First-principles data

Task: estimate the ωB97X-D3(BJ) result for the saddle point for the gas-phase AlH(CH3)2 + H2O2 → AlH(CH3)(OOH) + CH4 protonolysis reaction (singlet path).
Answer: imaginary frequency magnitude 1143 cm⁻¹, additional inter-reactant Al–H bond distance 1.83 angstrom, order of the additional aluminum-hydrogen bond between the two reacting species from Mayer analysis 0.13 and net charge of the first reactant fragment from Hirshfeld population analysis -0.01 e

Task: estimate the r2SCAN+rVV10 result for the reaction Si-OH + H2S → Si-SH + H2O of one molecule with one Si-OH bond in amorphous SiO2 with one OH group to six Si (modelled as Si36O75H6) (at one 1.61 Å bond picked as typical, with the attacked Si bonded to 4 O, and the leaving O to 1 H and 1 Si at an angle of 120° to the bond, with the molecule beside it, before it reacts) (remark: the glass is a bond-switching model).
Answer: Si–O distance (attacked atom to leaving atom) 1.60 angstrom, Si(attacked)–S(molecule) distance 4.06 angstrom, distance between the attacking molecule's sulfur and the transferring hydrogen 1.34 angstrom and leaving O–transferred H separation 3.21 angstrom

Q: What does HSE06 hybrid DFT give for the complex formed by a carbon dopant on an oxygen site and a zirconium dopant on a hafnium site in monoclinic hafnium dioxide (charge -1, spin 1/2, on the O site with 4 Hf at a mean 2.20 Å, about C1 symmetry, nucleus: O with 3 Hf at 2.04 to 2.15 Å, 2.92 Å from the atom with the most spin) (remark: this charge is never the stable one)?
A: The p-orbital spin population in the atom's PAW sphere is 0.018 electrons.

Q: What does optB86b-vdW on r2SCAN geometries give for a ruthenium dopant on a silicon site in rhodium silicide (space group Pnma, No. 62) (rich limits set by the pure elements or spontaneous vacancies, ignoring other compounds) (remark: not checked against measurements)?
A: The heat of solution of bulk ruthenium at the Rh-rich limit is 2.27 eV and the heat of solution of bulk ruthenium at the Si-rich limit is 3.84 eV.

Task: estimate the LAK ΔSCF on r2SCAN geometries result for a Zr atom (bonded to 6 O at 2.07 to 2.19 Å and 1 F at 2.10 Å; bonded to the added F; 2.9 Å into the orthorhombic Hf0.5Zr0.5O2 from the electrode's outer plane that the polarization points towards) at interstitial F (2.5 Å into the orthorhombic Hf0.5Zr0.5O2 from the electrode's outer plane that the polarization points towards) in a stack of orthorhombic Hf0.5Zr0.5O2 between W(001) electrodes with 6.0 more O per nm² (remark: atoms' shifts narrowly missed their lab check; one small model of the interface; the stack has a lower, rebuilt form; includes a wider rearrangement of the stack; a final state screened by an electron from the metal, up to 1 eV under the poorly screened one; the oxide's binding energies are probably too high).
Answer: ΔBE (Zr 3d, Fermi-referenced solid minus vacuum-referenced ZrF4 gas) -9.19 eV

Q: What does HSE06 hybrid DFT give for interstitial Ru in Zn4SeS3 (space group P-43m) (an ordered alloy) (remark: a lower state may be missing; this method missed its lab check)?
A: The maximum stable charge state, q_max is 2 e and the minimum stable charge q_min is 0.00 e.

Task: estimate the HSE06 hybrid DFT result for the complex formed by a fluorine dopant on an oxygen site and a tungsten dopant on a hafnium site in ordered Hf0.5Zr0.5O2 (space group Pc, No. 7) (polar orthorhombic phase, Hf and Zr in alternate (001) planes, charge -1, spin 1, on the O site with 2 Hf and 1 Zr at a mean 2.11 Å, about C1 symmetry, nucleus: W with 5 O at 2.05 to 2.25 Å, 1 F at 2.32 Å and 1 Zr at 2.81 Å, part of the defect and with the most spin) (remark: transition-metal guests' couplings missed their lab check; much of the isotropic part may be the PAW potential's error; the PAW potential made test molecules' isotropic parts too large; the orbital term is left out, and may be large; the isotropic part lacks core polarization; in a test radical the isotropic part was over 25% off the all-electron value).
Answer: A_iso(¹⁸³W) -151 MHz

Q: What does HISS give for interstitial H near the interface of pseudomorphic Ge on Si(001) (5.8 Å into the Ge from interface 1, bonded to 2 Ge at charge +1, bonded to 1 Ge at charge -1) (remark: one site in one model; one charge is only metastable; a charge may be bound only by the small cell; the same calculation in HSE06 missed its lab check)?
A: The Et − Ev (0/-1), Ge is -0.01 eV.

Task: estimate the PBE0-D3(BJ)//ωB97X-D3(BJ) result for the reaction of Mo(CH2CHCH2)4 with HCl to form Mo(CH2CHCH2)3Cl and CH3CHCH2 in the gas phase (remark: the same calculation in ωB97M-V missed its lab check on activation energies).
Answer: singlet TS enthalpy at 298 K with respect to the isolated reactants (step 2 of 2) 57.2 kJ/mol

Q: What does r2SCAN on HSE06 geometries give for Ga on Sn's site next to Sb on Sn's site in rutile SnO2 (space group P42/mnm) (charge +1, spin 1/2, about Cs symmetry, nucleus: Ga with 6 O at 1.96 to 2.16 Å, part of the defect, 2.16 Å from the atom with the most spin) (remark: the isotropic part lacks core polarization; in a test radical the isotropic part was over 25% off the all-electron value)?
A: The gallium-69 contact hyperfine constant is -37.5 MHz and the ⁶⁹Ga anisotropic hyperfine parameter b (A∥ = a + 2b) is 0.73 MHz.

Q: What does PBEsol ΔSCF on r2SCAN geometries give for the complex formed by a calcium dopant on a gallium site and a tin dopant on a gallium site in β-gallia (charge 0, on the Ga site with 6 O at 1.94 to 2.07 Å, atom: Sn with 6 O at 2.02 to 2.12 Å, part of the defect) (remark: such values missed their lab check, which had only other elements)?
A: The Sn 3d BE shift referenced to the tin-on-gallium defect with charge +1 is -0.40 eV.

Q: What does r2SCAN meta-GGA give for an O atom (bonded to 2 In, 1 Ga and 1 Zn; 2.98 Å from the defect) at interstitial H (charge -1; as H on metal; nearest metals Ga at 1.7 Å, In at 2.2 Å, Ga at 2.8 Å, Zn at 2.9 Å and In at 3.0 Å) in amorphous indium gallium zinc oxide with an atomic ratio of In:Ga:Zn = 2:3:1 (remark: not checked against measurements; a learned potential made the glass; usually not the lowest form at this charge; includes a lasting rearrangement of the glass; without the cell's charged background, about 0.2 eV higher per unit of positive charge; with the core hole its sign may differ)?
A: The initial-state chemical shift of the O 1s binding energy from its mean in the defect-free film is -0.06 eV and the change in the atom's initial-state O 1s binding energy on introducing the defect is 0.04 eV.

Q: What does r2SCAN meta-GGA give for a Zn atom (bonded to 4 O; 3.77 Å from the defect) at interstitial H (charge -1; as a hydroxyl; nearest metals Zn at 2.2 Å, Zn at 2.2 Å, Zn at 2.6 Å, In at 2.7 Å and In at 2.9 Å) in amorphous In-Zn oxide (In:Zn = 1:2) (remark: not checked against measurements; a learned potential made the glass; it may ionize in a larger cell; metals trap two of the electrons, and in HSE06 such forms are almost never as stable as charge +1; without the cell's charged background, about 0.2 eV higher per unit of positive charge; with the core hole its sign may differ)?
A: The initial-state chemical shift of the Zn 1s binding energy from its mean in the defect-free film is -0.18 eV and the change in the atom's initial-state Zn 1s binding energy on introducing the defect is -0.34 eV.

Q: What does r2SCAN meta-GGA give for a tin dopant on a tantalum site in tantalum mononitride (space group P-62m, No. 189) (the lowest of the inequivalent sites, rich limits set by the pure elements or spontaneous vacancies, ignoring other compounds) (remark: not checked against measurements; may not be converged with the cell's size)?
A: The heat of solution of bulk tin at the Ta-rich limit is 4.21 eV and the heat of solution of bulk tin at the N-rich limit is 1.51 eV.

Task: estimate the r2SCAN+rVV10 on rev-vdW-DF2 geometries result for an ordered monolayer of the amine C18H39N (R-NH2 → RNH2*, R = octadecyl) on bare m-ZrO2(001) surface (2.48 molecules per nm², 2 per cell) (remark: this kind of calculation missed its lab check; such changes were mostly too negative; the surface may rebuild to a lower form; includes a rearrangement of the surface).
Answer: WF shift vs. uncoated substrate (flat-band vacuum-level step) -1.54 eV

Q: What does r2SCAN meta-GGA give for one impact of a neutral 50 eV Ar atom on β-Si3N4(0001) functionalized with 6.0 Si–H bonds per nm² and 6.0 NH per nm² (incident along the normal, on a line that passes 0.10 Å from H 0.6 Å above the top and 0.53 Å from N 0.2 Å below the top, slab at 0 K) (remark: not checked against measurements; a longer run might end differently; one trajectory, not a mean)?
A: The E_final − E_initial (relaxed slab + outgoing species at rest vs. untouched slab + free projectile) is 9.76 eV.

Q: What does DD-r2SCAN give for the complex formed by a silicon dopant on an aluminum site and a vacant aluminum site in cubic aluminum arsenide (in its lowest form at each charge) (remark: not checked against measurements)?
A: The P_min (q = -1, EF at VBM), lowest principal value of the elastic dipole tensor Pij (P > 0 for expansion) is -10.8 eV, the elastic dipole tensor, middle principal component, q = -1, EF at VBM, positive if the defect expands the lattice is -5.2 eV and the largest eigenvalue of the defect force-dipole tensor at charge -1, with the Fermi level at the valence band edge (positive when the defect expands the lattice) is -3.9 eV.

Task: estimate the r2SCAN+rVV10 result for t-phase ZrO2 (P42/nmc) with 12.5% Gd (cation-site basis) and 3.12% compensating O vacancies (O-site basis) (clamped to the polar phase's (111) plane at -2% biaxial strain, in its own lowest orientation, one quasi-random Zr28Gd4O62 cell) (remark: this method missed its lab check).
Answer: energy relative to the antipolar Pbca film -49.9 meV per formula unit

Q: What does r2SCAN on HSE06 geometries give for Y on Ge's site in rutile GeO2 (space group P42/mnm) (charge 0, spin 1/2, about Cs symmetry, nucleus: O with 3 Ge at 1.87 to 1.92 Å, 2.52 Å from the atom with the most spin, mean of 2 alike) (remark: in a test radical the isotropic part was over 25% off the all-electron value)?
A: The ¹⁷O isotropic hyperfine coupling constant is -5.06 MHz and the ¹⁷O anisotropic HFCC A_aniso (A∥ = A_iso + 2A_aniso) is -8.19 MHz.

Q: What does DFT (PBEsol) give for a 3-atom zinc nucleus on the clean RuO2(110) surface (lowest flat-lying form) (remark: the slab's magnetism may be an artefact)?
A: The shortest Zn-Zn internuclear distance in the cluster is 2.46 angstrom, the minimum distance to surface O atoms is 1.88 angstrom, the total Bader charge of the cluster is 1.65 e, the Σm_Hirshfeld over the cluster atoms (spin only) is 0.0 Bohr magnetons and the cluster adhesion energy referenced to the unrelaxed gas-phase cluster in its supported shape (positive means bound) is 4.72 eV.

Q: What does RPBE ΔSCF on r2SCAN+rVV10 geometries give for a C atom (in CH3; bonded to 3 H, and to Ti of the surface; one of 2 alike) of the adsorbed product of the step InMe2* → InMe* + Me* (earlier: InMe3 dissociates at its bond to Me) on clean TiN(100) (coverage 0.86 per nm²) (remark: its lab check passed, but had no case like this; the program warned about the relaxation's electronic state; the product may have lower forms)?
A: The C 1s BE (vs. EF, one-point calibration to experiment) is 283.10 eV.

Task: estimate the HSE06 hybrid DFT result for a zirconium dopant on a gallium site in zinc-blende gallium(III) arsenide (space group F-43m, No. 216) (charge 0, spin 1/2, about D2 symmetry, nucleus: Ga with 4 As at 2.44 to 2.46 Å, 4.06 Å from the atom with the most spin, mean of 4 alike) (remark: the isotropic part lacks core polarization).
Answer: gallium-69 contact hyperfine constant 136 MHz and ⁶⁹Ga anisotropic hyperfine parameter b (A∥ = a + 2b) 3.18 MHz

Task: estimate the optB88-vdW on rev-vdW-DF2 geometries result for an ordered monolayer of the sulfonic acid C18H38O3S (R-SO3H → RSO3* + H*, R = octadecyl, H* on a surface anion) on bare GaN(10-10) (4.06 molecules per nm², 2 per cell) (remark: not checked against measurements).
Answer: reaction energy per molecule relative to the uncoated surface and gas-phase molecules (negative = favorable) -5.69 eV

Task: estimate the r2SCAN meta-GGA result for interstitial H near the interface of HfO2 on GaN(0001) (2.4 Å into the GaN from interface 2, the N face, (000-1), of GaN against HfO2, bonded to 1 N at charge +1, bonded to 3 Ga at charge -1) (remark: one site in one model; a metastable level in HSE06; the same calculation in HSE06 missed its lab check).
Answer: 0/-1 CTL relative to the GaN VBM 0.95 eV